DFT results

| Crystal | Symmetry | Theory | Result |
|---|---|---|---|
| PdAgAuSn₂ | P4/nmm, No. 129 | r2SCAN meta-GGA | DOS at the Fermi level (SOC included) 0.33 per eV per atom |
| Ca₂Y₂Pd₃ | R3̄m, No. 166 | r2SCAN meta-GGA | average QTAIM charge of Ca 1.27 e; average QTAIM charge of Y 1.58 e; average QTAIM charge of Pd -1.90 e |